Computed values

formula	case	theory	remark	quadrupole coupling C_Q of ¹⁷O [MHz]
amorphous InGaZnO4 (cooled at 270 K/ps)	O atom (bonded to 4 Zn at 1.89 to 2.10 Å), defect-free, quenched sample 6	r2SCAN with semicore states	such values missed their lab check; a learned potential made the glass	-1.60